Tm2Mo2C3 (C2/m) was studied in DFT (r2SCAN), where its energy of formation equals -0.47 eV/atom.
Sr5La7Cu12O36 (C2) was studied in DFT (r2SCAN), where its density equals 6.75 g/cm³, its energy above competing phases equals 38 meV/atom, its cohesive energy equals 5.07 eV/atom and its states at Fermi level equals 0.23 per eV per atom.
Within DFT (PBE), the (21-30) surface plane of Nb3S4 (P63/m) is found to have a surface energy of 0.83 J/m2.
Within r²SCAN+rVV10, Gd2TeS2 (Immm) is found to have a theoretical least direct gap of 2.32 eV.
Within DFT (PBE), AcRh (Cmcm) is found to have a density of 10.44 g/cm³, an energy above competing phases of -52 meV/atom, a cohesive energy of 5.35 eV/atom and a states at Fermi level of 0.44 per eV per atom.
The (10-12) surface plane of LaPdGe (P63/mmc) was studied in DFT (r2SCAN), where its surface energy equals 1.00 J/m2.
The (10-11) surface plane of sodium hexachlorostannate(IV) (P-31m) was studied in r²SCAN+rVV10, where its surface energy equals 0.19 J/m2.
Within DFT (r2SCAN), YTi2Si (Cmcm) is found to have an energy of formation of -0.54 eV/atom.
Within DFT (r2SCAN), Ba2IrPt (P-3m1) (remark: the magnetic order is undecided) is found to have a net moment of 0.07 μB/atom.
Within our DFT code (PBE), TiC on nitride planes Al·Al·Al·Al·Al·Al·Al·Al·Al·Al·Al·Al·Al·Al on GaN at −1% strain (remark: planes in order from the GaN) is found to have a sheet density of 14.2 10¹²/cm², a mean barrier height of 2.13 eV, a least buckling of a nitride plane of 0.59 Å, a depth of the electron gas of 13.1 Å and a subband splitting of 0.328 eV.
Within DFT (r2SCAN), Na2PdAs2 (Cmcm) is found to have a volume of 22.8 Å³/atom.
Within vdW-DF3-opt2, La2SnI2 (R-3m) is found to have a net moment of 0.00 μB/atom.
Cs3MnCrO8 (R3m) was studied in r²SCAN+U, where its energy of formation equals -1.77 eV/atom.
the 4H polytype of SiC containing 10^19.65 Al dopant atoms/cm³ after 2000 °C growth in a 10^−1 bar hydrogen ambient with anion share 0.5 followed by annealing at 1200 °C was studied in VASP (PBEsol with hybrid band edges) (remark: hydrogen from H2 or its compound with the anion, whichever gives it the lower chemical potential), where its log10 of the holes per cm³ equals 17.09, its log10 of the compensating charge per cm³ equals 17.28 and its supersaturation equals -0.271 eV.
Within the study of doping limits (r²SCAN+rVV10, against HSE06's band edges), NaCl-type calcium telluride is found to have a p-type doping limit above the valence-band top of -0.90 eV and a n-type doping limit below the conduction-band bottom of -1.19 eV.
Ba3Nb8O13 (I4/mmm) was studied in r²SCAN+rVV10, where its mean surface energy of the equilibrium shape equals 1.23 J/m², its share of the equilibrium shape on its main form of face equals 50 %, its flatness of the equilibrium shape equals 2.07, its elongation of the equilibrium shape equals 1 and its formation energy of a 5 nm particle equals -2.582 eV per atom.